DFT results

[GGA-PBE] MoRuNiAl intermetallic [P4mm], at the lattice parameters of TaRuNiAl: electronic density of states near the Fermi level (within about 0.2 eV) = 1.231 states/eV per atom, avg. Fermi velocity vF = 2.416 10⁵ m/s
[r²SCAN] B2 RuSi: electron-phonon coupling strength λ = 0.159, electron MFP at room temperature = 42.17 nm
[GGA-PBEsol] RuIr intermetallic [P4/mmm]: electronic density of states near the Fermi level (within about 0.2 eV) = 0.886 states/eV per atom, avg. Fermi velocity vF = 7.064 10⁵ m/s, shear modulus (VRH average) = 245.8 GPa, E_Hill = 604.3 GPa, elastic stiffness constant C11 = 738.9 GPa, elastic stiffness constant C12 = 135.7 GPa
[GGA-PBEsol] Nb3ZrN4 (niobium zirconium nitride) [P-6m2]: bulk modulus = 320 GPa
[LDA] ordered Cd0.5Hg0.5S [P3m1], at 4 GPa: atomic volume = 23 Å3/atom
[GGA-PBEsol] ordered Mg0.75Cd0.25Se [P-43m] (remark: without LO-TO splitting): highest phonon wavenumber at q = 0 (without LO–TO splitting) = 298 cm⁻¹
[GGA-PBEsol] B1 YN: ρ = 5.973 g/cm^3, ⟨dNN⟩ = 2.428 Å, lattice parameter a = 4.855 Å, ⟨dNN⟩ (Y site, 6-fold coordination) = 2.428 Å [measured: density = 5.89 g/cm³ (X-ray density), a = 4.877 Å (NaCl type, 296 K)]
[AM05] Sc2CuAu intermetallic [P4/mmm]: electronic density of states near the Fermi level (within about 0.4 eV) = 0.806 states/eV per atom